| compound | space group | method | result |
|---|---|---|---|
| hexagonal AuZn5 | P-62m | PBEsol | elastic stiffness c33 162.8 GPa; elastic stiffness c44 52.73 GPa; νH 0.298; aggregate compressional wave velocity VP 4.264 km s⁻¹; polycrystalline transverse sound velocity 2.289 km s⁻¹; Debye temperature (elastic) 313.5 K |
| cubic YAgSn | F-43m | PBEsol+SOC | mean density of states in a window of roughly ±0.2 eV centred on EF 0.136 states/eV per atom |